Calculated properties

With DFT (PBEsol), we obtain for Nb1 Ru3 V1 W1 (space group P4mm, tetragonal) (+1.6% equibiaxial strain in (001)) a mean density of states in a window of roughly ±0.2 eV centred on E_F of 0.970 states/eV per atom, a ΔE vs. the undeformed cell of 7.095 meV per atom and a mean in-plane stress σ_∥ (positive = tensile) of 5.203 GPa.
With SCAN, we obtain for Mn2 Sn2 Y1 (space group I4/mmm, tetragonal) (remark: not the ground state) a mean density of states in a window of roughly ±0.2 eV centred on E_F of 0.525 states/eV per atom, a spin polarization near E_F of -59.96 % and a maximum spin magnetic moment on a single atom of 3.950 Bohr magnetons.